Calculated properties

crystal & symmetry & case & measured & theory & remark & longitudinal sound velocity v$_l$ (polycrystalline) [km/s] & polycrystalline shear wave velocity [km/s] & elastic Debye temperature θ$_D$ [K] \\
\hline
Be$_4$FeGe & F-43m & in the Be$_4$FeSi lattice & - & BEEF-vdW & - & 8.008 & 4.602 & 749.8 \\
Ir$_7$Zn & Fm-3m & - & - & GFN1-xTB (tight binding) & - & 4.154 & 2.357 & 316.8 \\
V$_6$NiP & P3 & - & - & GGA-PBEsol & - & 7.330 & 3.989 & 576.8 \\
MnAu2Al & Pmmm & - & - & GGA-PBEsol & - & 3.788 & 1.532 & 206.6 \\
YScZnIn & P-43m & - & - & GGA-PBEsol & - & 4.555 & 2.571 & 304.8 \\
MgYAu$_2$ & P4/mmm & - & - & GGA-PBEsol & - & 3.534 & 1.754 & 216.2 \\
Ag$_7$Ge & Fm-3m & - & - & GFN1-xTB (tight binding) & - & 3.787 & 1.407 & 179.3 \\
Rh$_7$Si & Fm-3m & - & - & GFN1-xTB (tight binding) & - & 5.363 & 2.906 & 399.4 \\
Fe$_5$Al$_3$ & Cmmm & - & - & DFT-LDA & - & 7.631 & 4.366 & 653.6 \\
IrSb$_2$ & Fm-3m & - & - & PET-MAD-S 1.6 (machine-learned potential) & - & 3.706 & 1.470 & 175.8 \\
Sr$_3$ZnO$_4$ & Pm-3m & - & - & rigid-ion Morse (force field) & - & 5.244 & 2.975 & 393.7 \\
Nb$_2$MoIr & Fm-3m & - & - & PET-OMat-S (machine-learned potential) & - & 5.308 & 2.579 & 338.1 \\
Li$_3$Sn & Fm-3m & - & - & PET-OMat-S (machine-learned potential) & - & 4.105 & 2.459 & 310.5 \\
Sn$_3$GeSi$_2$ & C222 & - & - & GFN1-xTB (tight binding) & - & 4.390 & 2.085 & 230.6 \\
ZrNbMnFe & F-43m & - & - & PET-OMat-S (machine-learned potential) & - & 5.832 & 3.010 & 405.9 \\
TaVW2 & Fm-3m & - & - & PET-MAD-S 1.6 (machine-learned potential) & - & 4.295 & 1.996 & 266.7 \\
TiTaFePt & F-43m & - & - & EAM (force field) & - & 3.968 & 1.430 & 195.0 \\
CoIn & Pm-3m & - & - & HSE & doubtful & 2.635 & 0.773 & 101.0 \\
CoIn$_2$ & Fm-3m & - & - & PET-OMat-S (machine-learned potential) & - & 3.927 & 2.000 & 246.2 \\
Mn4Se3S & P-43m & - & - & SevenNet-0 (machine-learned potential) & not the ground state & 4.322 & 1.914 & 218.8 \\
antiperovskite Sr3SnO & Pm-3m & - & - & optB88-vdW & - & 4.583 & 2.844 & 310.4 \\
Ti6RhPd & Pm-3 & on the lattice of V6RhPd & - & GGA-PBEsol & - & 6.689 & 2.680 & 381.9 \\
TiSb & P213 & - & - & PET-OMat-S (machine-learned potential) & - & 5.022 & 2.752 & 337.4 \\
MnB$_2$ & P6/mmm & in the NbB$_2$ lattice & unstrained MnB2 (P6/mmm): Debye temperature = 630 K (calorimetric, low temperature, acoustic modes only convention, low-temperature heat capacity) & GGA-PBEsol & - & 5.091 & 3.460 & 538.2 \\
rock-salt BaS & Fm-3m & - & - & MACE-MPA-0 (machine-learned potential) & - & 4.335 & 2.478 & 253.6 \\
NbFe$_3$ & Pm-3m & in the VFe$_3$ lattice & - & MACE-MPA-0 (machine-learned potential) & - & 6.559 & 3.080 & 462.5 \\
Na4IrS4 & C2/m & - & - & r²SCAN & not the ground state & 3.430 & 1.557 & 186.5 \\
Lu$_3$PbC & Pm-3m & in the Lu$_3$SnC lattice & - & PET-OMat-S (machine-learned potential) & - & 3.978 & 2.422 & 286.6 \\
MgZrCo$_2$ & Fm-3m & - & - & EAM (force field) & - & 5.642 & 2.639 & 350.7 \\
Hg$_3$SnS$_4$ & Pm-3m & - & - & PET-MAD-S 1.6 (machine-learned potential) & - & 3.419 & 1.550 & 186.5 \\
UAs & Pm-3m & - & - & MACE-MPA-0 (machine-learned potential) & - & 3.387 & 1.500 & 181.9 \\
Zn9Se8 & Fm-3m & - & - & SevenNet-l3i5 (machine-learned potential) & - & 2.675 & 1.364 & 158.1 \\